DFT results

Al-site Co at the [1-10] symmetric tilt Σ3 (112) grain boundary in CsCl-type RhAl, areal solute density 1/0.87 nm⁻² by RPBE (remark: not checked against measurements) => E_seg at the most stable segregation site, relative to a substitutional site in bulk RhAl (negative if bound) -0.17 eV